Calculated properties

compound; case; method; remark; result
gas-phase reaction Mo(NH2)4 → Mo(NH2)3 + NH2; -; a collision-limit estimate on PBE0-D3(BJ); not checked against measurements; "upper-limit estimate of log10(k_∞ / s⁻¹) at T = 200 °C -11.4; upper-limit estimate of log10(k_∞ / s⁻¹) at T = 300 °C -5.9; upper-limit estimate of log10(k_∞ / s⁻¹) at T = 400 °C -2.1"
gas-phase reaction GaH2Ph → GaH2 + Ph; -; a collision-limit estimate on r2SCAN-D4//PBE0-D3(BJ); not checked against measurements; "upper-limit estimate of log10(k_∞ / s⁻¹) at T = 200 °C -18.8; upper-limit estimate of log10(k_∞ / s⁻¹) at T = 300 °C -12.3; upper-limit estimate of log10(k_∞ / s⁻¹) at T = 400 °C -7.8"
gas-phase reaction Sc(hfac)3 → Sc(hfac)2 + hfac; hfac: hexafluoroacetylacetonato; a collision-limit estimate on PBE0-D3(BJ); "not checked against measurements; the functionals disagree widely"; "upper-limit estimate of log10(k_∞ / s⁻¹) at T = 200 °C -25.5; upper-limit estimate of log10(k_∞ / s⁻¹) at T = 300 °C -17.3; upper-limit estimate of log10(k_∞ / s⁻¹) at T = 400 °C -11.5"
gas-phase reaction AsMe2(OiPr) → AsMe2 + OiPr; -; a collision-limit estimate on CCSD(T)//PBE0-D3(BJ); not checked against measurements; "upper-limit estimate of log10(k_∞ / s⁻¹) at T = 200 °C -15.0; upper-limit estimate of log10(k_∞ / s⁻¹) at T = 300 °C -9.0; upper-limit estimate of log10(k_∞ / s⁻¹) at T = 400 °C -4.8"
gas-phase reaction GaMe2(OiPr) → GaMe2 + OiPr; -; a collision-limit estimate on ωB97M-V//PBE0-D3(BJ); not checked against measurements; "upper-limit estimate of log10(k_∞ / s⁻¹) at T = 200 °C -25.1; upper-limit estimate of log10(k_∞ / s⁻¹) at T = 300 °C -17.3; upper-limit estimate of log10(k_∞ / s⁻¹) at T = 400 °C -11.9"
gas-phase reaction PtCl2(PMe3)2 → PtCl(PMe3)2 + Cl; -; a collision-limit estimate on ωB97M(2)//PBE0-D3(BJ); not checked against measurements; "upper-limit estimate of log10(k_∞ / s⁻¹) at T = 200 °C -25.8; upper-limit estimate of log10(k_∞ / s⁻¹) at T = 300 °C -18.2; upper-limit estimate of log10(k_∞ / s⁻¹) at T = 400 °C -12.9"
gas-phase reaction VMeCl3 → VCl3 + Me; -; a collision-limit estimate on PBE0-D3(BJ); not checked against measurements; "upper-limit estimate of log10(k_∞ / s⁻¹) at T = 200 °C -0.6; upper-limit estimate of log10(k_∞ / s⁻¹) at T = 300 °C 2.6; upper-limit estimate of log10(k_∞ / s⁻¹) at T = 400 °C 4.8"
gas-phase reaction Ru(thd)2(CO)2 → Ru(thd)(CO)2 + thd; thd: 2,2,6,6-tetramethyl-3,5-heptanedionato; a collision-limit estimate on r2SCAN-D4//PBE0-D3(BJ); not checked against measurements; "upper-limit estimate of log10(k_∞ / s⁻¹) at T = 200 °C -14.1; upper-limit estimate of log10(k_∞ / s⁻¹) at T = 300 °C -7.7; upper-limit estimate of log10(k_∞ / s⁻¹) at T = 400 °C -3.2"
gas-phase reaction MoCp(CO)2(NO) → MoCp(CO)(NO) + CO; -; a collision-limit estimate on ωB97M(2)//PBE0-D3(BJ); "not checked against measurements; a ground state's spin is unsure"; "upper-limit estimate of log10(k_∞ / s⁻¹) at T = 200 °C -5.0; upper-limit estimate of log10(k_∞ / s⁻¹) at T = 300 °C -1.0; upper-limit estimate of log10(k_∞ / s⁻¹) at T = 400 °C 1.9"
gas-phase reaction Mo(C6H6)(CO)3 → Mo(CO)3 + C6H6; -; a collision-limit estimate on ωB97M-V//PBE0-D3(BJ); not checked against measurements; "upper-limit estimate of log10(k_∞ / s⁻¹) at T = 200 °C -10.0; upper-limit estimate of log10(k_∞ / s⁻¹) at T = 300 °C -5.0; upper-limit estimate of log10(k_∞ / s⁻¹) at T = 400 °C -1.5"
the gas-phase reaction Al(CF3)3 → Al(CF3)2 + CF3; -; a collision-limit estimate on r2SCAN-D4//PBE0-D3(BJ); not checked against measurements; "upper-limit estimate of log10(k_∞ / s⁻¹) at T = 200 °C -11.5; upper-limit estimate of log10(k_∞ / s⁻¹) at T = 300 °C -6.0; upper-limit estimate of log10(k_∞ / s⁻¹) at T = 400 °C -2.2"
gas-phase reaction WOCl4 → WCl4 + O; -; a collision-limit estimate on ωB97M-V//PBE0-D3(BJ); "not checked against measurements; unsure, as CCSD(T) disagrees"; "upper-limit estimate of log10(k_∞ / s⁻¹) at T = 200 °C -43.7; upper-limit estimate of log10(k_∞ / s⁻¹) at T = 300 °C -33.0; upper-limit estimate of log10(k_∞ / s⁻¹) at T = 400 °C -25.6"
gas-phase reaction TeCl(OiPr) → TeCl + OiPr; -; a collision-limit estimate on r2SCAN-D4//PBE0-D3(BJ); "not checked against measurements; spin-orbit coupling is treated only roughly"; "upper-limit estimate of log10(k_∞ / s⁻¹) at T = 200 °C -5.2; upper-limit estimate of log10(k_∞ / s⁻¹) at T = 300 °C -1.0; upper-limit estimate of log10(k_∞ / s⁻¹) at T = 400 °C 1.8"
gas-phase reaction Zn(NMe2)(OiPr) → Zn(NMe2) + OiPr; -; a collision-limit estimate on PBE0-D3(BJ); not checked against measurements; "upper-limit estimate of log10(k_∞ / s⁻¹) at T = 200 °C -18.9; upper-limit estimate of log10(k_∞ / s⁻¹) at T = 300 °C -12.2; upper-limit estimate of log10(k_∞ / s⁻¹) at T = 400 °C -7.4"
gas-phase reaction InMe2(Me-amd) → InMe(Me-amd) + Me; Me-amd: N,N'-dimethylacetamidinato; a collision-limit estimate on ωB97M(2)//PBE0-D3(BJ); not checked against measurements; "upper-limit estimate of log10(k_∞ / s⁻¹) at T = 200 °C -12.1; upper-limit estimate of log10(k_∞ / s⁻¹) at T = 300 °C -6.7; upper-limit estimate of log10(k_∞ / s⁻¹) at T = 400 °C -3.0"
gas-phase reaction Ca(mmp)2 → Ca(mmp) + mmp; mmp: 1-methoxy-2-methyl-2-propoxo; a collision-limit estimate on ωB97M-V//PBE0-D3(BJ); not checked against measurements; "upper-limit estimate of log10(k_∞ / s⁻¹) at T = 200 °C -31.2; upper-limit estimate of log10(k_∞ / s⁻¹) at T = 300 °C -22.2; upper-limit estimate of log10(k_∞ / s⁻¹) at T = 400 °C -15.8"
the gas-phase reaction SnMe3(SiMe3) → SnMe3 + SiMe3; -; a collision-limit estimate on CCSD(T)//PBE0-D3(BJ); not checked against measurements; "upper-limit estimate of log10(k_∞ / s⁻¹) at T = 200 °C -12.9; upper-limit estimate of log10(k_∞ / s⁻¹) at T = 300 °C -7.4; upper-limit estimate of log10(k_∞ / s⁻¹) at T = 400 °C -3.5"
the gas-phase reaction Zr(CF3)(NMe2)3 → Zr(NMe2)3 + CF3; -; a collision-limit estimate on ωB97M(2)//PBE0-D3(BJ); not checked against measurements; "upper-limit estimate of log10(k_∞ / s⁻¹) at T = 200 °C -18.5; upper-limit estimate of log10(k_∞ / s⁻¹) at T = 300 °C -11.9; upper-limit estimate of log10(k_∞ / s⁻¹) at T = 400 °C -7.3"
gas-phase reaction Ni(PF3)4 → Ni(PF3)3 + PF3; -; a collision-limit estimate on ωB97M(2)//PBE0-D3(BJ); not checked against measurements; "upper-limit estimate of log10(k_∞ / s⁻¹) at T = 200 °C 0.7; upper-limit estimate of log10(k_∞ / s⁻¹) at T = 300 °C 4.3; upper-limit estimate of log10(k_∞ / s⁻¹) at T = 400 °C 6.8"
gas-phase reaction RuCpCl(CO)2 → RuCp(CO)2 + Cl; -; a collision-limit estimate on PBE0-D3(BJ); not checked against measurements; "upper-limit estimate of log10(k_∞ / s⁻¹) at T = 200 °C -18.2; upper-limit estimate of log10(k_∞ / s⁻¹) at T = 300 °C -12.1; upper-limit estimate of log10(k_∞ / s⁻¹) at T = 400 °C -7.7"
gas-phase reaction IrCp(chd) → IrCp + chd; chd: 1,3-cyclohexadiene; a collision-limit estimate on ωB97M(2)//PBE0-D3(BJ); not checked against measurements; "upper-limit estimate of log10(k_∞ / s⁻¹) at T = 200 °C -34.4; upper-limit estimate of log10(k_∞ / s⁻¹) at T = 300 °C -24.8; upper-limit estimate of log10(k_∞ / s⁻¹) at T = 400 °C -18.0"
the gas-phase reaction CoCl → Co + Cl; -; a collision-limit estimate on ωB97M-V//PBE0-D3(BJ); "not checked against measurements; unsure, as CCSD(T) disagrees"; "upper-limit estimate of log10(k_∞ / s⁻¹) at T = 200 °C -23.4; upper-limit estimate of log10(k_∞ / s⁻¹) at T = 300 °C -16.7; upper-limit estimate of log10(k_∞ / s⁻¹) at T = 400 °C -11.9"
gas-phase reaction Zr(OH)(OMe)3 → Zr(OMe)3 + OH; -; a collision-limit estimate on ωB97M-V//PBE0-D3(BJ); not checked against measurements; "upper-limit estimate of log10(k_∞ / s⁻¹) at T = 200 °C -39.7; upper-limit estimate of log10(k_∞ / s⁻¹) at T = 300 °C -29.6; upper-limit estimate of log10(k_∞ / s⁻¹) at T = 400 °C -22.6"
gas-phase reaction ZrCl3(OAc) → ZrCl3 + OAc; -; a collision-limit estimate on r2SCAN-D4//PBE0-D3(BJ); not checked against measurements; "upper-limit estimate of log10(k_∞ / s⁻¹) at T = 200 °C -34.7; upper-limit estimate of log10(k_∞ / s⁻¹) at T = 300 °C -25.3; upper-limit estimate of log10(k_∞ / s⁻¹) at T = 400 °C -18.8"
gas-phase reaction Cu(nacnac)2 → Cu(nacnac) + nacnac; nacnac: N,N'-dimethyl-2,4-pentanediiminato; a collision-limit estimate on ωB97M(2)//PBE0-D3(BJ); not checked against measurements; "upper-limit estimate of log10(k_∞ / s⁻¹) at T = 200 °C -4.2; upper-limit estimate of log10(k_∞ / s⁻¹) at T = 300 °C 0.3; upper-limit estimate of log10(k_∞ / s⁻¹) at T = 400 °C 3.4"
gas-phase reaction [MoCl4]2 → 2 MoCl4; -; a collision-limit estimate on r2SCAN-D4//PBE0-D3(BJ); "not checked against measurements; a ground state's spin is unsure; at the collision or kT/h limit"; "upper-limit estimate of log10(k_∞ / s⁻¹) at T = 200 °C 13.0; upper-limit estimate of log10(k_∞ / s⁻¹) at T = 300 °C 13.1"
gas-phase reaction CdI2 → CdI + I; -; a collision-limit estimate on ωB97M(2)//PBE0-D3(BJ); not checked against measurements; "upper-limit estimate of log10(k_∞ / s⁻¹) at T = 200 °C -14.3; upper-limit estimate of log10(k_∞ / s⁻¹) at T = 300 °C -8.8; upper-limit estimate of log10(k_∞ / s⁻¹) at T = 400 °C -4.9"
gas-phase reaction GeH2Cl2 → GeH2Cl + Cl; -; a collision-limit estimate on r2SCAN-D4//PBE0-D3(BJ); not checked against measurements; "upper-limit estimate of log10(k_∞ / s⁻¹) at T = 200 °C -26.1; upper-limit estimate of log10(k_∞ / s⁻¹) at T = 300 °C -18.6; upper-limit estimate of log10(k_∞ / s⁻¹) at T = 400 °C -13.3"
the gas-phase reaction Cu(OEt) → Cu + OEt; -; a collision-limit estimate on PBE0-D3(BJ); not checked against measurements; "upper-limit estimate of log10(k_∞ / s⁻¹) at T = 200 °C -8.3; upper-limit estimate of log10(k_∞ / s⁻¹) at T = 300 °C -3.9; upper-limit estimate of log10(k_∞ / s⁻¹) at T = 400 °C -0.9"
the gas-phase reaction Hf(vinyl)(NMe2)3 → Hf(NMe2)3 + vinyl; -; a collision-limit estimate on CCSD(T)//PBE0-D3(BJ); not checked against measurements; "upper-limit estimate of log10(k_∞ / s⁻¹) at T = 200 °C -22.2; upper-limit estimate of log10(k_∞ / s⁻¹) at T = 300 °C -15.0; upper-limit estimate of log10(k_∞ / s⁻¹) at T = 400 °C -10.0"
gas-phase reaction AgCl(py) → AgCl + pyridine; py: pyridine; a collision-limit estimate on PBE0-D3(BJ); not checked against measurements; "upper-limit estimate of log10(k_∞ / s⁻¹) at T = 200 °C 3.2; upper-limit estimate of log10(k_∞ / s⁻¹) at T = 300 °C 5.7; upper-limit estimate of log10(k_∞ / s⁻¹) at T = 400 °C 7.5"
gas-phase reaction MoO2(Me-amd)2 → MoO(Me-amd)2 + O; Me-amd: N,N'-dimethylacetamidinato; a collision-limit estimate on PBE0-D3(BJ); not checked against measurements; "upper-limit estimate of log10(k_∞ / s⁻¹) at T = 200 °C -36.0; upper-limit estimate of log10(k_∞ / s⁻¹) at T = 300 °C -26.8; upper-limit estimate of log10(k_∞ / s⁻¹) at T = 400 °C -20.3"